Simulation summary

At the PBEsol level, tetragonal TiW₄ (space group I4/m, #87) shows a density of states within about 0.2 eV of the Fermi level of 0.553 states/eV per atom, a shear modulus (Hill average) of 115.5 GPa, a Young's modulus (Hill average) of 303.5 GPa, an elastic constant C11 of 425.8 GPa, an elastic constant C12 of 208.8 GPa and an elastic constant C13 of 178.3 GPa.

At the r²SCAN level, monoclinic Hf₂NbVN₄ (space group Cm, #8) shows a density of states within about 0.2 eV of the Fermi level of 0.225 states/eV per atom.

At the AM05 level, a (010)-oriented orthorhombic MnFe₄ surface (space group Fmmm, #69) (thickness t = 3.9 Å) (remark: doubtful) shows a density of states within about 0.2 eV of the Fermi level of 1.063 states/eV per atom, a spin polarisation near the Fermi level of -21.62 % and a largest spin moment on one atom of 2.502 μB.

At the N12 level, HfFeGe (space group P4/nmm) shows a density of states within about 0.2 eV of the Fermi level of 0.565 states/eV per atom.

At the WC level, a (101̄0)-oriented hexagonal MgAl₂B₆ surface (space group P6/mmm, #191) (thickness t = 18.2 Å) shows a density of states within about 0.2 eV of the Fermi level of 0.142 states/eV per atom.

At the HSEsol level, CaPd4Ga2Al (space group R-3m) shows a density of states within about 0.2 eV of the Fermi level of 0.315 states/eV per atom.

According to HSE06, the (110) surface of Ca4Mg (space group I4/m) (6.8 Å film) has a density of states within about 0.2 eV of the Fermi level of 0.976 states/eV per atom.

According to HSE06, the (100) surface of BaSn2Ge2 (space group I4/mmm) (7.4 Å film) (remark: doubtful) has a density of states within about 0.2 eV of the Fermi level of 0.417 states/eV per atom.